Calculated properties

According to r2SCAN, cesium strontium trifluoride (No. 161) (on the lattice of CsBaF3) has a mean nearest-neighbour (NN) spacing of 2.652 Å and a Sr-site bond length averaged over the 6 nearest neighbours of 2.498 Å. According to r2SCAN, InAl₃N₂P₂ (No. 156) (on the lattice of GaAl3N2P2) has a mean nearest-neighbour (NN) spacing of 2.080 Å and an In-site bond length averaged over the 4 nearest neighbours of 2.131 Å. According to r2SCAN, YAu5As (P4/mmm) (on the lattice of YPt5As) has a mean nearest-neighbour (NN) spacing of 2.656 Å and an avg. 1NN shell distance (Au site) of 2.752 Å. At the HSE06+D3 level, Ca₂Ga₂Se₅ (No. 164) (on the lattice of Ca2Al2Se5) shows a mean nearest-neighbour (NN) spacing of 2.538 Å and a Ga-site bond length averaged over the 4 nearest neighbours of 2.471 Å. According to r2SCAN+D3(BJ), ZrSSe (No. 166) (on the lattice of PtSSe) has a mean nearest-neighbour (NN) spacing of 2.543 Å and a Zr-site bond length averaged over the 6 nearest neighbours of 2.564 Å. According to r2SCAN, RuAl₄ (No. 187) (on the lattice of AgAl4) has a mean nearest-neighbour (NN) spacing of 2.714 Å and a Ru-site bond length averaged over the 12 nearest neighbours of 2.720 Å. According to HSE06, caesium iodate (No. 160) (on the lattice of RbIO3) has a mean nearest-neighbour (NN) spacing of 2.071 Å and a Cs-site bond length averaged over the 12 nearest neighbours of 3.271 Å. At the r2SCAN level, SrMn2Bi2 (P-3m1) (on the lattice of CaMn2Bi2) shows a mean nearest-neighbour (NN) spacing of 2.944 Å and a Sr-site bond length averaged over the 6 nearest neighbours of 3.332 Å. According to r2SCAN, KAg2CuO2 (I4/mmm) (on the lattice of KNa2CuO2) has a mean nearest-neighbour (NN) spacing of 2.145 Å and an Ag-site bond length averaged over the 4 nearest neighbours of 2.357 Å. At the r2SCAN level, Au₂ZnSnS₃Te (No. 8) (on the lattice of Au2CdSnS3Te) shows a mean nearest-neighbour (NN) spacing of 2.416 Å and a Zn-site bond length averaged over the 4 nearest neighbours of 2.503 Å. According to r2SCAN, MgZnS2 (I41/amd) (on the lattice of MgCdS2) (remark: doubtful) has a mean nearest-neighbour (NN) spacing of 2.626 Å. According to r2SCAN, SnSi₁₃ (No. 160) (on the lattice of GeSi13) has a mean nearest-neighbour (NN) spacing of 2.338 Å and a Sn-site bond length averaged over the 4 nearest neighbours of 2.490 Å. According to r2SCAN, TaTiSi4 (C2/m) (on the lattice of ZrTiSi4) has a mean nearest-neighbour (NN) spacing of 2.686 Å and a Ta-site bond length averaged over the 14 nearest neighbours of 2.907 Å. According to PBEsol, β′-molybdic anhydride (No. 14) (+2% biaxial strain in the (001) plane, other dimensions held) has a mean nearest-neighbour (NN) spacing of 1.766 Å, a shortest center-to-vertex distance in the Mo coordination polyhedron of 1.736 Å and a maximum first-shell Mo–neighbour separation r_max of 2.214 Å. According to r2SCAN, KHCl2 (R-3m) (on the lattice of TlHCl2) has a mean nearest-neighbour (NN) spacing of 1.980 Å and a K-site bond length averaged over the 6 nearest neighbours of 3.241 Å. According to r2SCAN, BeHgCd₂S₄ (No. 160) (on the lattice of BeHgZn2S4) has a mean nearest-neighbour (NN) spacing of 2.257 Å and a Cd-site bond length averaged over the 4 nearest neighbours of 2.397 Å. At the r2SCAN level, NbPdGe (P63mc) (on the lattice of HfPdGe) shows a mean nearest-neighbour (NN) spacing of 2.631 Å and a Nb-site bond length averaged over the 14 nearest neighbours of 3.029 Å. According to r2SCAN, HfNiPtPd (No. 47) (on the lattice of HfRhPtPd) has a mean nearest-neighbour (NN) spacing of 2.781 Å and a Ni-site bond length averaged over the 12 nearest neighbours of 2.804 Å. According to PBEsol, Zr2TiAg (P4/mmm) (on the lattice of Zr2TiCu) has a mean nearest-neighbour (NN) spacing of 2.889 Å and an Ag-site bond length averaged over the 12 nearest neighbours of 2.972 Å. At the HSE06 level, Hg₂MgZn₃S₆ (No. 8) (+2.25% shear strain between [001] and [010]) shows a mean nearest-neighbour (NN) spacing of 2.399 Å, a shortest center-to-vertex distance in the S coordination polyhedron of 2.346 Å and a maximum first-shell S–neighbour separation r_max of 2.541 Å. At the r2SCAN+rVV10 level, Ti3S2Se3Te (P3m1) (+1.8% shear strain between [11-20] and [1-100]) shows a mean nearest-neighbour (NN) spacing of 2.507 Å, a shortest center-to-vertex distance in the Ti coordination polyhedron of 2.418 Å and a maximum first-shell Ti–neighbour separation r_max of 2.779 Å. According to r2SCAN, Mn₂CoGa (No. 216) (+3.6% biaxial strain in the (001) plane, other dimensions held) has a mean nearest-neighbour (NN) spacing of 2.614 Å, a shortest center-to-vertex distance in the Ga coordination polyhedron of 2.614 Å and a maximum first-shell Ga–neighbour separation r_max of 2.614 Å. At the r2SCAN level, NaLaRuH6 (F-43m) (+2.25% shear strain between [001] and [110]) shows a mean nearest-neighbour (NN) spacing of 1.895 Å, a shortest center-to-vertex distance in the Na coordination polyhedron of 2.554 Å and a maximum first-shell Na–neighbour separation r_max of 2.610 Å. At the r2SCAN level, CoCuAl₂ (No. 67) (on the lattice of IrCuAl2) shows a mean nearest-neighbour (NN) spacing of 2.544 Å and a Co-site bond length averaged over the 14 nearest neighbours of 2.757 Å. According to r2SCAN, Sn₃Si₂C₃ (No. 42) (on the lattice of Ge3Si2C3) has a mean nearest-neighbour (NN) spacing of 1.950 Å and a Sn-site bond length averaged over the 4 nearest neighbours of 2.260 Å. At the r2SCAN level, Sr₂Sb₂O₂S₃ (No. 12) (+2.4% biaxial strain in the (001) plane, other dimensions held) shows a mean nearest-neighbour (NN) spacing of 2.343 Å, a shortest center-to-vertex distance in the S coordination polyhedron of 2.733 Å and a maximum first-shell S–neighbour separation r_max of 3.389 Å. At the HSE06 level, dibarium germanate (No. 139) (on the lattice of Ba2SnO4) shows a mean nearest-neighbour (NN) spacing of 2.171 Å and a Ge-site bond length averaged over the 6 nearest neighbours of 1.999 Å. At the r2SCAN level, WZrGe₂ (No. 187) (on the lattice of WTiGe2) shows a mean nearest-neighbour (NN) spacing of 2.606 Å and a Zr-site bond length averaged over the 12 nearest neighbours of 2.887 Å. At the r2SCAN level, InGaZnO4 (R3m) (-3% biaxial strain in the (11-20) plane, other dimensions held) shows a mean nearest-neighbour (NN) spacing of 1.940 Å, a shortest center-to-vertex distance in the In coordination polyhedron of 2.136 Å and a maximum first-shell In–neighbour separation r_max of 2.166 Å. At the r2SCAN level, SrCaAl₂Si₂O₈F₂ (No. 5) (-2.25% biaxial strain in the (010) plane, other dimensions held) shows a mean nearest-neighbour (NN) spacing of 1.759 Å, a shortest center-to-vertex distance in the Sr coordination polyhedron of 2.373 Å and a maximum first-shell Sr–neighbour separation r_max of 2.597 Å. At the r2SCAN level, Zr₃Au₂Cd (No. 123) (on the lattice of Zr3Au2In) shows a mean nearest-neighbour (NN) spacing of 3.001 Å and a Cd-site bond length averaged over the 12 nearest neighbours of 3.135 Å. At the r2SCAN level, ordered Hf₀.₅Zr₀.₅O₂ (No. 12) (on the lattice of HfTiO4) shows a mean nearest-neighbour (NN) spacing of 1.989 Å and a Zr-site bond length averaged over the 6 nearest neighbours of 2.030 Å.